With PBE0-D3(BJ), we obtain for gaseous ZrCl3(NHiPr) a r$_{min}$(Zr–Cl), centre to ligand of 2.338 Å, a longest center-to-ligand Zr-Cl distance of 2.351 Å, a Zr-N bond length (central atom to ligand) of 1.972 Å, an IAO atomic charge at the Zr center of 1.31 e and a Bader partial charge on the Zr centre of 2.38 e. With ωB97X-D3(BJ), we obtain for gaseous ZrCl4(py)⁻ (doublet, anion of: tetrachloro(pyridine)zirconium) a shortest Zr–Cl bond length (central atom to ligand) of 2.400 Å, a longest Zr(center)–Cl(ligand) distance of 2.445 Å, an internuclear separation R(Zr–N) of 2.100 Å, a smallest Cl–Zr–Cl valence angle of 89 deg, a ∠(Cl–Zr–Cl)_max of 180 deg and a smallest chlorine–zirconium–nitrogen angle of 90 deg. With PBE0-D3(BJ), we obtain for gaseous ZrCl3(NC4H8) (NC4H8: pyrrolidino) a r$_{min}$(Zr–Cl), centre to ligand of 2.342 Å, a longest center-to-ligand Zr-Cl distance of 2.355 Å, a Zr-N bond length (central atom to ligand) of 1.968 Å, an IAO atomic charge at the Zr center of 1.30 e and a Bader partial charge on the Zr centre of 2.37 e. Calculations on gaseous ZrCl4(OH2)⁻ (doublet, anion of: aquatetrachlorozirconium) with ωB97X-D3(BJ) yield a shortest Zr–Cl bond length (central atom to ligand) of 2.423 Å, a longest Zr(center)–Cl(ligand) distance of 2.480 Å, an internuclear separation R(Zr–O) of 2.446 Å, a smallest Cl–Zr–Cl valence angle of 94 deg, a ∠(Cl–Zr–Cl)_max of 137 deg and a smallest chlorine–zirconium–oxygen angle of 74 deg. Calculations on gaseous ZrCl4(NCMe)⁺ (doublet, cation of: (acetonitrile)tetrachlorozirconium) with ωB97X-D3(BJ) yield a shortest Zr–Cl bond length (central atom to ligand) of 2.278 Å, a longest Zr(center)–Cl(ligand) distance of 2.469 Å, an internuclear separation R(Zr–N) of 2.247 Å, a smallest Cl–Zr–Cl valence angle of 63 deg, a ∠(Cl–Zr–Cl)_max of 124 deg and a smallest chlorine–zirconium–nitrogen angle of 83 deg. With PBE0-D3(BJ), we obtain for gaseous ZrCl3(NHtBu) a r$_{min}$(Zr–Cl), centre to ligand of 2.338 Å, a longest center-to-ligand Zr-Cl distance of 2.351 Å, a Zr-N bond length (central atom to ligand) of 1.980 Å, an IAO atomic charge at the Zr center of 1.31 e and a Bader partial charge on the Zr centre of 2.38 e. With ωB97X-D3(BJ), we obtain for gaseous ZrCl4(SMe2)⁺ (doublet, in loosely held pieces, cation of: tetrachloro(dimethyl sulfide)zirconium) a distance between the closest pair of zirconium and chlorine atoms of 2.286 Å and an internuclear separation R(Zr–S) of 4.150 Å. With PBE0-D3(BJ), we obtain for gaseous ZrCl3(StBu) a r$_{min}$(Zr–Cl), centre to ligand of 2.320 Å, a longest center-to-ligand Zr-Cl distance of 2.336 Å, a Zr-S bond length (central atom to ligand) of 2.387 Å, an IAO atomic charge at the Zr center of 1.19 e and a Bader partial charge on the Zr centre of 2.29 e.